Computed values

Zr2Ti3Si4 (P21/c), Ge substituting for Si (next to 1 Si, 5 Ti and 3 Zr), 1 in 16 / vdW-DF-C09 (remark: doubtful: it includes the strain energy of another functional's geometry) / substitutional energy 0.27 eV
CoVO4 (C2/m), (100) surface, 5.5 Å film / PBEsol / E_vac − E_CBM 6.80 eV
YScPt2 (P21/m), Ag substituting for Pt (10-fold site), 1 in 16 / r2SCAN / substitutional energy 2.06 eV
Cu8In (I4/mmm), (100)-oriented surface, 15.5 Å film / BEEF-vdW (remark: doubtful) / DOS within ~0.2 eV of EF 0.337 states/eV per atom
Ca2Ga7Ge (P-4m2) / HSE03 / DOS within ~0.4 eV of EF 0.226 states/eV per atom
CoAsTe (P213), (001)-oriented surface, 8.9 Å film / HSE06 / calculated E_gap 0.92 eV
Ba3Hf3As2P4 (P-1) / PET-OMat-S (machine-learned potential) / isotropic shear modulus μ (Hill approximation) 41.91 GPa / Young's modulus (Voigt–Reuss–Hill average) 104.6 GPa / highest Gamma-point phonon wavenumber of the calculated cell 298.2 cm⁻¹ / excess enthalpy over a mechanical mixture of R-3m BaHfAs2 and R-3m BaHfP2 1.909 meV per atom / ν_VRH 0.248 / longitudinal wave velocity of the polycrystalline aggregate 4.343 km/s
BaAuIn2Ge (I4mm), (100)-oriented surface, 7.0 Å film / r2SCAN / surface energy per unit area 0.66 J m-2
L10 NiFe (P4/mmm), (110)-oriented surface, 5.2 Å film / PBEsol / net magnetic moment μ 1.72 Bohr magnetons per atom
ScRuGa5 (P4/mmm), neutral Sc vacancy, 28-atom cell / r2SCAN / DOS within ~0.4 eV of EF 0.385 states/eV per atom
BaPtGe (P213), (001) surface, 10.1 Å film / r2SCAN / surface energy per unit area 0.96 J m-2
Ni2SiO4 (Fd-3m), Ag substituting for Si, 1 in 4 / r2SCAN / calculated largest Eg near the Fermi energy 0.777 eV / calculated ε(lowest unoccupied) − ε(highest occupied) 0.000 eV
CrAl (Pnma), neutral Cr monovacancy (next to 8 Al and 6 Cr), 32-atom cell, Al-rich / PET-OMat-S (machine-learned potential) / formation energy E_f 0.84 eV
Y2NiPd7P4 (C2), middle pair / HSE06 / DOS within ~0.4 eV of EF 0.299 states/eV per atom
CuAuSn (I4/mmm), (100)-oriented surface, 6.1 Å film / PBEsol / calculated E_gap 0.00 eV
Ru12AlGa2 (I4/m) / HSE06 (remark: doubtful: it includes the strain energy of another functional's geometry) / excess enthalpy over a mechanical mixture of I4/m Ru4Ga and I4/m Ru4Al -1.344 meV per atom
TiTa2Nb6 (C2/m) / PBEsol / DOS within ~0.4 eV of EF 1.376 states/eV per atom
Hf3Si (I4/mmm), (100)-oriented surface, 4.1 Å film / r2SCAN / work function 3.87 eV
Li2NiO3 (C2/m), (010)-oriented surface, 12.6 Å film / r2SCAN / largest atomic spin magnetic moment 1.871 Bohr magnetons
ordered Si0.5Ge0.5 (Pnnm), (100)-oriented surface, 11.1 Å film, hydrogen-capped / PET-OMat-S (machine-learned potential) (remark: doubtful: the cell's symmetry or starting geometry may have kept it from a lower structure) / excess energy per unit surface area vs. the bulk and free H2 molecules 0.421 J m-2
Mn2Co3Al (Cmmm), (100) surface, 7.9 Å film / HISS (remark: doubtful: it includes the strain energy of another functional's geometry) / surface energy per unit area 1.00 J m-2
Pt3TeSe2S3 (Cm) / rev-vdW-DF2 / formation enthalpy -0.41 eV per atom
Y2Nb2C3 (C2/m) / r2SCAN / DOS within ~0.2 eV of EF 0.436 states/eV per atom
NiPtBi2O8 (P2/m), Zr substituting for Bi, 1 in 4 / LDA / DOS within ~0.4 eV of EF 0.424 states/eV per atom / electron spin polarization in an energy window around EF -6.41 % / net spin magnetisation per cell 2.492 Bohr magnetons / largest atomic spin magnetic moment 0.919 Bohr magnetons